{"formula": "Pb2BrI3", "sg": "No. 156", "xc": "BLYP+D3", "m_h* (harmonic average over directions) [mₑ]": 1.055}
{"formula": "MnCo3O6", "sg": "Cmmm", "xc": "PBE+U", "magnetization M [μ_B/atom]": 0.00}
{"formula": "Ga6P5As", "sg": "C222", "xc": "WC", "m_h* (harmonic average over directions) [mₑ]": 0.176}
{"formula": "GeBi2Sb2Te7", "sg": "No. 156", "case": "-0.8% biaxial strain in the (0001) plane", "xc": "optB88-vdW", "atomic volume [Å³ per atom]": 34.3}
{"formula": "NaCl-type GaTe", "case": "at 4 GPa", "xc": "DFT-PBEsol", "DOS near E_F (about ±0.2 eV) [states/eV per atom]": 0.353}
{"formula": "TaNbN2", "sg": "P-6m2", "case": "+3.6% uniaxial strain along [1-100]", "xc": "DFT-r2SCAN", "calculated E_g [eV]": 0.00}
{"formula": "Li8S3O", "sg": "No. 221", "case": "+2.25% biaxial strain in the (001) plane", "xc": "DFT-PBE", "CBM effective mass [mₑ]": 0.46}
{"formula": "spinel CdY2S4", "sg": "No. 227", "xc": "GLLB-SC", "m_h* (harmonic average over directions) [mₑ]": 0.635}
{"formula": "B2 YMg", "sg": "No. 221", "xc": "DFT-PBE", "elastic modulus C44 [GPa]": 38.68, "direction-averaged Drude plasma frequency [eV]": 3.868, "orientation-averaged ρλ product [10⁻¹⁶ Ω m²]": 11.39, "Poisson's ratio ν_H in the Hill approximation": 0.283, "polycrystalline longitudinal elastic wave velocity v_l [km s⁻¹]": 4.521, "transverse elastic wave velocity in the polycrystal [km s⁻¹]": 2.485, "measured": "C44 = 39 GPa"}
{"formula": "WSiC2", "sg": "No. 156", "case": "+1.5% shear strain between [11-20] and [1-100]", "xc": "PW91", "DOS near E_F (about ±0.2 eV) [states/eV per atom]": 0.385}
{"formula": "CaB6", "sg": "No. 221", "xc": "MACE-MPA-0 (machine-learned potential)", "Hill shear modulus [GPa]": 56.55, "VRH-averaged elastic modulus E [GPa]": 150.6, "elastic modulus C11 [GPa]": 342.8, "elastic modulus C12 [GPa]": 51.46, "elastic modulus C44 [GPa]": 26.27, "measured": "Young's modulus = 451 GPa (298 K)"}
{"formula": "Pb4GeSn3", "sg": "No. 3", "xc": "PET-OMat-S (machine-learned potential)", "ΔE_f [eV per atom]": 0.19}
{"formula": "Bi3SbTe6", "sg": "Pm", "case": "-1.2% uniaxial strain along [100]", "xc": "rev-vdW-DF2", "calculated E_g [eV]": 0.22}
{"formula": "YTe", "sg": "No. 187", "case": "+2.25% biaxial strain in the (0001) plane, other dimensions held", "xc": "MACE-MPA-0 (machine-learned potential)", "remark": "without LO-TO splitting", "ω_max(Γ) [cm-1]": 125}
{"formula": "FePtPdNi", "sg": "Cmmm", "xc": "EAM (force field)", "bulk modulus B_0 [GPa]": 197}
{"formula": "Ni4GeSi3", "sg": "No. 146", "case": "-1.2% biaxial strain in the (0001) plane", "xc": "rVV10", "DOS near E_F (about ±0.2 eV) [states/eV per atom]": 0.361}